First-principles data

With ωB97M-V//ωB97X-D3(BJ), we obtain for the complex of WHF$_{5}$ with GeH$_{3}$F formed when WF$_{6}$ and GeH$_{4}$ exchange ligands in the gas phase (spin singlet) (remark: not checked against measurements) a ΔH(298 K) relative to separated reactants of 71.5 kJ mol⁻¹. Calculations on gaseous GaH3(NH3) (name: amminetrihydridogallium) with G0W0@ωB97X-D3(BJ)//ωB97X-D3(BJ) (remark: not checked against measurements) yield an electron binding energy of occupied level 2, numbered downward from the highest with degenerate levels taken together of 12.3 eV, an electron binding energy of occupied level 3, numbered downward from the highest with degenerate levels taken together of 15.7 eV, an electron binding energy of occupied level 4, numbered downward from the highest with degenerate levels taken together of 18.5 eV, an electron binding energy of occupied level 5, numbered downward from the highest with degenerate levels taken together of 24.9 eV and an electron binding energy of occupied level 6, numbered downward from the highest with degenerate levels taken together of 29.7 eV. With DFT (PBEsol), we obtain for Ga/Y co-substituted wurtzite AlN with cation-site fractions of 4.17% Ga and 4.17% Y (fully relaxed, one Al$_{44}$Ga$_{2}$Y$_{2}$N$_{48}$ SQS, uniform switching through the layered hexagonal (P6_3/mmc) structure) (remark: not checked against measurements) an energy barrier to polarisation reversal, ΔE$_{b}$ of 201.0 meV per formula unit and a relative energy of the reversed state (initial state = 0, dopants not redistributed) of 0.8 meV per formula unit. Calculations on the O PKA in InGaZnO$_{4}$ (layered, Ga/Zn ordering, b < a < c, PKA with 2 Ga and 2 Zn nearest neighbours, 182 atoms at 0 K, fired in the [0.08 1 0.03] direction, 40° from the closest bond, track passing 0.6 Å from the O atom 3.2 Å ahead) with r²SCAN molecular dynamics (remark: may be off, as a trajectory didn't conserve energy well) yield a maximum excursion d$_{max}$ of the primary knock-on atom (PKA) following a recoil of 15.7 eV of 2.74 Å and a maximum excursion d$_{max}$ of the primary knock-on atom (PKA) following a recoil of 17.2 eV of 3.92 Å.